Cu substituting for Ru at the Σ5 (210)[001] symmetric tilt grain boundary in RuAl with the CsCl structure, solute swapped for a Ru atom 2.8 Å from the plane of the boundary, one per 1.19 nm² of boundary area by r2SCAN (remark: not checked against measurements) => solute segregation energy, referenced to a substitutional site in bulk RuAl (negative values favour segregation) 0.27 eV
Ni substituting for Ru at the metastable form of the coincidence interface of RuAl(110) with O-terminated α-quartz SiO2(0001), substituting for Ru 0.7 Å from the interface plane, one solute atom per 1.26 nm², matched at 10:6 surface cells, rotated by 0°, SiO2 strained by 1.1% and -1% by r2SCAN (remark: not checked against measurements; an idealized interface, with no sites tried inside the SiO2; the partner has distorted; the clean interface may be only metastable; the host has moments that may be an artifact; the interface was relaxed in a higher electronic state) => solute segregation energy, referenced to a substitutional site in bulk RuAl (negative values favour segregation) 0.00 eV
Cu substituting for Ru at the coincidence interface of RuAl(110) with Ti(0001), one solute atom per 1.26 nm², matched at 10:18 surface cells, rotated by 5.3°, Ti strained by -2.2% and -4.2% by RPBE (remark: not checked against measurements; an idealized interface, with no sites tried inside the Ti) => minimum segregation energy over all sites, relative to a substitutional site in bulk RuAl (negative if bound) 0.07 eV